Simulation summary

HSE06 on r2SCAN+rVV10 geometries run on free-standing (112) slab of tetragonal (P42/nmc) HfO₂ with 8 cation layers, clean slab, indexed to a 3.6 × 3.6 × 5.2 Å bulk cell (remark: not checked against measurements; it may have no barrier to the lower form; only metastable; the k-mesh can miss a band edge) finished: ionization energy (IE) on the side with the higher vacuum energy = 6.28 eV, E_vac − E_VBM at the surface with the lower E_vac = 6.25 eV, electron affinity Eea of the termination with the higher vacuum energy = 1.34 eV, EA (lower-vacuum-level face) = 1.32 eV, calculated energy band gap (counting any surface states) = 4.94 eV
RPBE run on diffusion of the interstitial O along the Σ3 (112)[1-10] symmetric tilt grain boundary in L12 Al3Sc (remark: not checked against measurements) finished: migration energy barrier in the [1-10] direction = 1.11 eV, migration energy barrier in the [11-1] direction = 1.51 eV, lowest-direction migration energy relative to bulk = 0.59 eV, migration barrier in the easiest direction minus the bulk's, plus the segregation energy = -0.45 eV
r2SCAN+rVV10//rev-vdW-DF2 run on CH₃O/Ru(10-11), slab cell with a surface area of 0.93 nm² finished: ΔEf per adsorbate at θ = 9.7 nm⁻² (ref. CH₄(g), H₂O(g), H₂(g)) = 0.56 eV, ΔEf per adsorbate at θ = 10.8 nm⁻² (ref. CH₄(g), H₂O(g), H₂(g)) = 0.81 eV
HISS run on diamond cubic Si, Se substitutional (SeSi), spin magnetic moments of 0 and 1 μB in charge states +2 and +1, respectively (remark: such values missed their lab check) finished: Franck–Condon relaxation energy in charge state +2 after a vertical transition from charge state +1 = 0.03 eV, HR factor, q = +2, starting at the q = +1 geometry = 0.78, ħΩ (charge +2, +2/+1 configuration coordinate) = 38 meV, Franck–Condon relaxation energy in charge state +1 after a vertical transition from charge state +2 = 0.03 eV, HR factor, q = +1, starting at the q = +2 geometry = 0.78, ħΩ (charge +1, +2/+1 configuration coordinate) = 38 meV
DFT (r2SCAN) run on hafnon (HfO₄Si), P-vacancy pair (PSi–VO), ground-state configuration in each charge state (remark: not checked against measurements) finished: transition level (+1/−1) above Ev = 4.89 eV, pressure coefficient of ε(+1/-1) − EV = 16 meV/GPa, d(EC − ET)/dp, +1/-1 level = 8 meV/GPa
r2SCAN+rVV10//rev-vdW-DF2 run on cod adlayer on Cu(111), 0.9 nm² cell, cod: 1,5-cyclooctadiene (remark: not checked against measurements; at best metastable in rev-vdW-DF2) finished: average adsorption energy per adsorbate at a coverage of 3.3 nm⁻² (negative if bound) = -0.77 eV
HSE06 ΔSCF on r2SCAN geometries run on α-Al2O3 [R-3c], Si on Al's site next to interstitial O, charge +1, atom: Al with 6 O at 1.83 to 2.25 Å, 2.9 Å from the defect (remark: such values missed their lab check, which had only other elements) finished: Al 2p core-level shift relative to the perfect crystal = 0.58 eV
r2SCAN+rVV10 run on trifluoroacetylacetone (enol) adsorbed on α-cristobalite SiO2(101) with 2.4 OSiMe3 and 2.4 OH per nm², undissociated, 0.61 molecules/nm² (remark: distant slab atoms move, so it may depend on the cell's size; one of several forms of this termination; at best metastable, as a reacted form is lower in r2SCAN+rVV10) finished: shortest H···O hydrogen-bond distance (surface O-H donor) = 1.74 Å, largest change in C–C bond distance upon adsorption = -0.016 Å, largest change in d(C–O) from the free to the adsorbed molecule = 0.013 Å
HSE06 on r2SCAN+rVV10 geometries run on Hf₀.₅Zr₀.₅O₂:Sr (Pca2₁, 9.38% cation-site substitution, 4.69% of O sites vacant for charge balance), zero pressure, one Zr₁₅Hf₁₄Sr₃O₆₁ SQS (remark: not checked against measurements) finished: calculated energy band gap (counting any defect levels) = 5.17 eV
HSE06 ΔSCF on r2SCAN geometries run on zinc-blende AsGa [F-43m, no. 216], O in an interstitial position (Oᵢ), charge 0, atom: O with 1 As at 1.76 Å and 1 Ga at 1.83 Å, part of the defect (remark: such values missed their lab check; one k-point can split like atoms by about 0.3 eV) finished: ΔEB(O 1s) relative to O_As (q = +1) = -1.08 eV
r2SCAN molecular dynamics run on Ge [Fd-3m, no. 227], recoil event initiated on the germanium sublattice, PKA coordinated by 4 Ge, 144-atom supercell, 0 K, recoil direction [-1 -0.32 -0.49], 54° from the direction to a bonded neighbor, impact parameter 0.6 Å with the Ge atom 4.7 Å ahead (remark: not checked against measurements; from the kinematics of one head-on collision with a free atom) finished: minimum hydrogen ion kinetic energy to reach the recoil threshold for any stable defect = 254 eV, minimum helium ion kinetic energy to reach the recoil threshold for any stable defect = 69.2 eV, minimum boron ion kinetic energy to reach the recoil threshold for any stable defect = 30.4 eV, minimum fluorine ion kinetic energy to reach the recoil threshold for any stable defect = 20.8 eV, minimum argon ion kinetic energy to reach the recoil threshold for any stable defect = 15.0 eV, minimum arsenic ion kinetic energy to reach the recoil threshold for any stable defect = 13.7 eV
harmonic transition-state theory on optB88-vdW//rev-vdW-DF2 run on loss of the (CH₃)₃CN ligand from Mo((CH₃)₃CN)* to the Mo(111) surface, leaving Mo* (remark: the same calculation in rev-vdW-DF2 missed its lab check on barriers) finished: base-10 logarithm of the forward reaction rate constant in s⁻¹ at 200 °C = 4.1, base-10 logarithm of the forward reaction rate constant in s⁻¹ at 300 °C = 5.6, base-10 logarithm of the forward reaction rate constant in s⁻¹ at 400 °C = 6.7, log10 of the reverse rate constant in s⁻¹ at 300 °C, per site at unit coverages = 7.7